{"compound": "hexagonal ThRu₃Si₂ (thorium ruthenium silicide)", "space_group": "P6/mmm, hexagonal", "method": "LAK", "density of states within about 0.2 eV of the Fermi level [states/eV per atom]": 0.526}
{"compound": "monoclinic PtPdGeSi", "space_group": "P2₁/m, monoclinic", "system": "+0.5% (001) biaxial strain", "method": "PBE", "density of states within about 0.2 eV of the Fermi level [states/eV per atom]": 0.281, "energy relative to the unstrained cell [meV/atom]": 0.408, "mean in-plane stress, positive in tension [GPa]": 0.934}
{"compound": "face-centered cubic Pd", "system": "5 GPa", "method": "LDA (VWN)", "density of states within about 0.2 eV of the Fermi level [states/eV per atom]": 2.067, "mean Fermi velocity [10⁵ m/s]": 3.104, "Drude plasma energy (mean over directions) [eV]": 7.683, "resistivity times mean free path, ρλ (mean over directions) [10⁻¹⁶ Ω m²]": 3.941, "lab value": "Pd (Fm-3m) at ambient pressure: plasma energy 6.5 eV (crystalline, Drude fit)"}
{"compound": "MnFe3", "space_group": "C2/m", "method": "LDA", "density of states within about 0.2 eV of the Fermi level [states/eV per atom]": 1.623, "mean Fermi velocity [10⁵ m/s]": 2.944, "largest spin moment on one atom [μB]": 0.000}
{"compound": "orthorhombic Re₃Mn₃In₂C₂ (rhenium manganese indium carbide)", "space_group": "Pmmm, orthorhombic", "method": "r²SCAN", "remark": "not the ground state", "density of states within about 0.2 eV of the Fermi level [states/eV per atom]": 0.458, "spin polarisation near the Fermi level [%]": -42.70, "largest spin moment on one atom [μB]": 3.095}
{"compound": "monoclinic Pd₄GeSi", "space_group": "C2/m, monoclinic", "system": "(001) biaxial strain, ε_∥ = -3.6%, ε_⊥ = 0", "method": "PBEsol", "density of states within about 0.2 eV of the Fermi level [states/eV per atom]": 0.313, "energy relative to the unstrained cell [meV/atom]": 53.14, "mean in-plane stress, positive in tension [GPa]": -16.49}
{"compound": "monoclinic CSi₉", "space_group": "Cm, monoclinic", "system": "-3.6% [001] uniaxial strain", "method": "PW91", "density of states within about 0.2 eV of the Fermi level [states/eV per atom]": 0.041}
{"compound": "tetragonal Si₅C₃Ge₂", "space_group": "I-4m2, tetragonal", "system": "+2.4% [001] uniaxial strain", "method": "PBE", "density of states within about 0.2 eV of the Fermi level [states/eV per atom]": 0.230, "uniaxial stress, positive in tension [GPa]": 3.617}